DFT results

r2SCAN predicts that an O atom (bonded to 2 In and 2 Zn; 3.14 Å from the defect) at an O vacancy holding two H (charge 0; as two H on metals; the missing O was bonded to 3 In; nearest metals In at 1.9 Å, In at 2.2 Å, In at 2.3 Å, Zn at 2.9 Å and Zn at 3.2 Å) in amorphous multicomponent oxide with In, Ga and Zn cations in a mole ratio of 4:2:3 (remark: not checked against measurements; a learned potential made the glass; with the core hole its sign may differ) has an O 1s binding energy shift without final-state effects, relative to the O average in the defect-free film of -0.12 eV and an initial-state O 1s core-level shift (CLS) from the same atom's binding energy in the pristine structure of -0.07 eV. HSE06 (partly with r2SCAN force constants) + T-matrix and Boltzmann transport predicts that antimony substituting for boron (SbB) in zincblende BP (charge state +1, 1 unpaired electron, free-carrier scattering neglected) (remark: the same calculation in r2SCAN missed its lab check on dopants that give free carriers; leaves out scattering by the defect's spin or reorientation; rough, as it's largely extrapolated to long waves; from a small supercell, whose images affect the defect strongly) has a phonon heat conductivity for 1 × 10²¹ defects per cubic centimeter at 300 K of 37.3 W/m-K. HSE06 predicts that copper substituting for silicon (CuSi) in low quartz (SiO2) (charge -1, spin 1, about C2 symmetry, nucleus: Cu with 4 O at 1.81 to 1.82 Å, part of the defect and with the most spin) has a Voronoi atomic spin population ρ of 1.149 electrons, a N_s↑ − N_s↓ in the atom's PAW sphere of -0.005 electrons, a PAW-sphere p spin population of the atom of 0.018 electrons and a d-projected spin magnetization within the atom's PAW sphere of 1.111 electrons. CCSD(T)//ωB97X-D3(BJ) gives the gas-phase dissociative ionization e⁻ + SbCl2I → SbClI + Cl⁺ + 2 e⁻ (remark: not checked against measurements) a minimum energy thermochemically required for the reaction at 0 K of 16.16 eV. PBE0-D3(BJ)/SMD//B3LYP-D4 with 12 explicit outer waters predicts that WO(C2O4)(OH)2(H2O) + C2H2O4 = WO2(C2HO4)(C2H2O4)(OH)(H2O) (aqueous) (ligand, in any protonation state: oxalate) (remark: not checked against measurements, and ωB97M-V/SMD's mean absolute error on binding constants is 1.8 log units; a species often fell apart among outer waters; a species may have a lower form) has a common logarithm of the reaction equilibrium constant at 25 °C of -11.2. RPBE predicts that Mo at the coincidence boundary between Ru (0001) and WC-prototype TaN (0001) terminated by Ta (area per solute 1.01 nm², supercell with 16:13 surface cells, rotation angle 13.9°, in-plane strains in TaN of 2.2% and 2.2%) (remark: the same calculation in r2SCAN missed its lab check; an idealized interface, with no sites tried inside the TaN; the conductor would break within itself first) has an effect of solute on work of separation, per solute atom, Rice-Wang (positive = cohesion-enhancing, negative = embrittling), Ru-side fracture surface carrying the solute of -0.28 eV. PBE0-D3(BJ)//ωB97X-D3(BJ) gives gaseous Rh(MeCp)(CO) (name: carbonyl(methylcyclopentadienyl)rhodium) (remark: not checked against measurements; a ground state's spin is unsure) a first vertical ionization energy of 6.76 eV, an AIE of 6.60 eV, a vertical electron affinity (VEA) of 1.06 eV and an electron affinity E(optimized neutral) − E(optimized anion) of 1.42 eV. PBE0-D3(BJ)//ωB97X-D3(BJ) gives the gas-phase ion-pair formation e⁻ + Nb(NtBu)Cl2 → NbCl2⁻ + NtBu⁺ (rearranged) + e⁻ (remark: not checked against measurements; a ground state's spin is unsure) a minimum energy thermochemically required for the reaction at 0 K of 10.06 eV. B3LYP-D4/C-PCM gives the aqueous cleavage of the Si-O bond of Si(OH)3-OAl(OH)3⁻ (a cluster model of a silicate of Al) by OH⁻ (plus 3 explicit H2O, etchant conc. 1 M, proceeding associatively) (remark: this method missed its lab check; continuum solvation is poor at so high a charge; the metal has fewer neighbors than in many solids, so may react far more easily than its film; the metal may hold too few waters; forms with a further bridge, which can be much lower, were left out) a Gibbs free energy at 25 °C of the upper point relative to the lower point (points taken from the ωB97M-V barrier) of 81.6 kJ/mol. r2SCAN predicts that an O atom (bonded to 2 In and 1 Ga; 3.23 Å from the defect) at interstitial H (charge -1; as a hydroxyl; nearest metals In at 2.5 Å, In at 2.7 Å, Ga at 2.9 Å, In at 3.0 Å and Ga at 3.0 Å) in amorphous InGaZnO4 of low density (5.53 g/cm³) (remark: not checked against measurements; a learned potential made the glass; it may ionize in a larger cell; metals trap two of the electrons, and in HSE06 such forms are almost never as stable as charge +1; without the cell's charged background, about 0.2 eV higher per unit of positive charge; with the core hole its sign may differ) has an O 1s binding energy shift without final-state effects, relative to the O average in the defect-free film of -0.07 eV and an initial-state O 1s core-level shift (CLS) from the same atom's binding energy in the pristine structure of 0.25 eV. r2SCAN gives a germanium–hydrogen defect pair (Ge_{Al}–H_{i}) in sapphire (Al2O3) (charge -1, C3 symmetry, local vibrational mode: the 2nd highest of 2, a bend or wag of H across its bonds to Ge and Al, 2-fold degenerate) a mode kinetic energy fraction on the defect H of 0.93. HISS predicts that the boron interstitial (B_{i}) in 4H-SiC [P6_3mc] (spin-polarized, total moment 1 μB at charge state +2 and 0 μB at charge state +1) (remark: such barriers missed their lab check, and real ones can be far lower) has a classical activation energy for hole capture at charge +1, from the CC diagram of 0.53 eV and a Marcus barrier height for hole trapping at the defect with charge +1 of 0.63 eV. r2SCAN-D4/SMD//B3LYP-D4 gives aqueous Si-O scission with F⁻ as the etching species (Si(OH)F2-OSi(OH)3 cluster for SiO2) (plus 3 explicit H2O, etchant conc. 1 M, proceeding associatively) (remark: this method missed its lab check) a Gibbs free energy of the product complex relative to the separated reactants at 25 °C of -24.3 kJ/mol. scalar-relativistic LDA gives an isolated neutral O–In atom pair (lowest state found, impact parameter b = 0, vs. E_cm) (remark: not checked against measurements) a distance of closest approach r_0 at E = 1000 eV of 0.4625 Å and a distance of closest approach r_0 at E = 3000 eV of 0.2989 Å. HSE06 on r2SCAN geometries predicts that an O atom (bonded to 3 In and 1 Ga at 1.84 to 2.57 Å) in amorphous In-Ga-Zn oxide (In:Ga:Zn = 2:2:1) (defect-free, quenched sample 1) (remark: such values missed their lab check; a learned potential made the glass) has a C_Q (e²qQ/h) of ¹⁷O of 4.28 MHz. ωB97X-D3(BJ) gives gaseous Ni(CO)3(PH3)⁺ (doublet, cation of: tricarbonyl(phosphine)nickel) a center-to-ligand Ni-C separation of 1.966 Å, a Ni–P interatomic distance of 2.325 Å, a min ∠C-Ni-C of 101 degrees, a largest C–Ni–C bond angle of 126 degrees, a narrowest C–Ni–P angle of 101 degrees and a widest C–Ni–P angle of 131 degrees. PBE0-D4//rev-vdW-DF2 gives solid Mo(C4H6)3 (C4H6 has SMILES C=CC=C) (molecular crystal, space group P63/m, 2 formula units per primitive cell, an ordered model of a disordered crystal) (remark: the same calculation in rev-vdW-DF2 missed its lab check on differences between like compounds; melting and decomposition are ignored; this method overstates metal-organics' vapor pressures, on average over tenfold) a log10(p_vap/Pa) at 25 °C of 1.0, a log10(p_vap/Pa) at 75 °C of 2.9, a log10(p_vap/Pa) at 125 °C of 4.4, a log10(p_vap/Pa) at 175 °C of 5.4 and a sublimation temperature at 1 Torr vapor pressure of 325 K. HSE06 predicts that a Si dangling bond (backed by three Si) with added OH near the interface of HfO2 on Si(001) (0.6 Å into the silicon from its upper (001) interface with HfO2 (interface 1)) (remark: one site in one model; the site was built around H, so may be tight; a lower structure may be missing; not checked against measurements) has a passivation reaction energy (negative if exothermic) exchanging atoms with O2 molecules and H2 molecules (Fermi level at mid-gap of Si) of -3.88 eV and a defect passivation energy with H2O as the reactant and 1/2 H2 as the byproduct (Fermi energy at the center of the silicon bandgap, negative if exothermic) of -1.27 eV. r2SCAN gives the 18 Ga atoms in amorphous In-Ga-Zn oxide (In:Ga:Zn = 2:1:1) (defect-free, quenched sample 4) (remark: not checked against measurements; a learned potential made the glass) an average initial-state Ga 1s binding energy shift of the 11 atoms coordinated by 4 O, relative to the average over all Ga atoms of 0.00 eV and an average initial-state Ga 1s binding energy shift of the 6 atoms coordinated by 5 O, relative to the average over all Ga atoms of -0.02 eV. CCSD(T)//PBE0-D3(BJ) predicts that the gas-phase reaction Zr(nBu)Cl3 → ZrCl3 + nBu (remark: not checked against measurements) has a ΔH_diss(298 K) of the bond of 284.1 kJ/mol. PBEsol predicts that the band of the O-H stretch of hydrogen-bonded OH bonded to two Hf (3 modes per cell) at the reacting site before the step O-H* + HfCl4 → O-HfCl3* + HCl on hydroxylated monoclinic HfO2(001), with 7.6 bridging OH per nm² (1.1 nm² cell) (remark: not checked against measurements; rough, from few k-points) has an absolute IR intensity A per cell (E ∥ surface, both directions summed) of 4000 km/mol. r2SCAN gives TaN [P-6m2] (remark: not checked against measurements) a bulk Sharvin conductance per unit area in the [2-1-10] direction at 300 K of 0.0358 ×10¹⁵ S/m². r2SCAN predicts that an O atom (of a hydroxyl; neighbours Zn at 1.97 Å (which has 4 O), Zn at 2.05 Å (4 O), In at 2.31 Å (5 O); H at 0.986 Å; 0.99 Å from the defect) at interstitial H (charge -1; as a hydroxyl; nearest metals Zn at 2.4 Å, Zn at 2.4 Å, Zn at 2.5 Å, Ga at 2.8 Å and In at 3.0 Å) in amorphous multicomponent oxide with In, Ga and Zn cations in a mole ratio of 1:1:2 (remark: not checked against measurements; a learned potential made the glass; it may ionize in a larger cell; metals trap two of the electrons, and in HSE06 such forms are almost never as stable as charge +1; without the cell's charged background, about 0.2 eV higher per unit of positive charge; with the core hole its sign may differ) has an O 1s binding energy shift without final-state effects, relative to the O average in the defect-free film of 0.61 eV and an initial-state O 1s core-level shift (CLS) from the same atom's binding energy in the pristine structure of 0.19 eV. PBEsol ΔSCF on r2SCAN+rVV10 geometries predicts that a C atom (in C9H9O3Ru; bonded to 2 H, C and Ru) of the adsorbed product of the step Ru(dmbd)(CO)3 → C9H9O3Ru* + H* (Ru(dmbd)(CO)3 dissociates at a C-H bond of one of the diene's methyls; dmbd = 2,3-dimethylbutadiene) on bare Ru(0001) surface (at a coverage of 0.99/nm²) (remark: its lab check passed, but had no case like this; the product may have lower forms) has a C 1s binding energy (referenced to the Fermi level, calibrated to one measured line) of 284.30 eV.